| compound | space group | case | method | remark | frequency below which phonons carry 50% of the heat [THz] | Λph at 50% cumulative κph [nm] |
|---|---|---|---|---|---|---|
| zincite (ZnO) | - | Ba atom occupying a Zn lattice site, uncharged defects at 1E20/cm3, 300 K, relaxation-time approx. | PBEsol (partly with r²SCAN force constants) + T-matrix and Boltzmann transport | the same calculation in r2SCAN missed its lab check; may not be converged in the phonon mesh | 2.6 | 40 |
| rutile SnO₂ | P4₂/mnm | Ni interstitial defect, charge state +2, 2 unpaired electrons, free-carrier scattering neglected, defect concentration 1 × 10²⁰ cm⁻³, T = 300 K, RTA | HSE06 (partly with r²SCAN force constants) + T-matrix and Boltzmann transport | the same calculation in r2SCAN missed its lab check on dopants that give free carriers; the defect's scattering is probably a little low; leaves out scattering by the defect's spin or reorientation | 2.4 | 92 |
| bixbyite In₂O₃ | Ia-3 | Mn atom occupying an In lattice site, C2-symmetric In site, charge +2, 2 unpaired electrons, free-carrier scattering excluded, 1×10²⁰ defects cm⁻³, 300 K, RTA | PBEsol (partly with r²SCAN force constants) + T-matrix and Boltzmann transport | the same calculation in r2SCAN missed its lab check on dopants that give free carriers; the defect's scattering is probably a little low; leaves out scattering by the defect's spin or reorientation | 1.3 | 130 |
| baddeleyite-type HfO₂ | - | As atom occupying a Hf lattice site, defects of charge +1 at 1×10²⁰ cm⁻³, 300 K, single-mode relaxation time approximation, no scattering by free electrons or holes | HSE06 (partly with r²SCAN force constants) + T-matrix and Boltzmann transport | the same calculation in r2SCAN missed its lab check on dopants that give free carriers; the defect's scattering is probably a little low; the host's anharmonic force constants fit less well than usual | 2.1 | 41 |
| wurtzite InN | - | O interstitial defect, net charge +1, 1 unpaired e⁻, 1E20 defects/cc, temperature 300 K, relaxation-time approx., free-carrier scattering omitted | r²SCAN + T-matrix and Boltzmann transport | this method missed its lab check on dopants that give free carriers; the defect's scattering is probably a little low; leaves out scattering by the defect's spin or reorientation; rough, as an atom is too loosely held to be harmonic | 1.7 | 200 |